{"compound": "InGa2P2Sb", "space_group": "Imm2", "system": "(0 1 0) face, d_slab = 4.1 Å", "method": "optB88-vdW", "computed bandgap [eV]": 0.44}